r²SCAN predicts that YCuPb [F-43m] has a magnetic moment of 0.00 μB per atom.
r²SCAN gives AcThB2C2 [P2/m, #10] a magnetic moment of 0.00 μB per atom.
r²SCAN gives Ni4OsIr3 [P-4m2, #115] a magnetic moment of 0.00 μB per atom.
r²SCAN predicts that cotunnite-type BaH2 has a magnetic moment of 0.00 μB per atom.